Cs3Au2Br in Immm, at 3 gigapascals / r²SCAN / lattice constant a: 4.136 Å / lattice constant b: 6.828 Å / lattice constant c: 16.53 Å / density: 6.205 g/cm³ / mean distance to the nearest neighbour: 3.414 Å / shortest distance from Br to its first shell of neighbours: 3.414 Å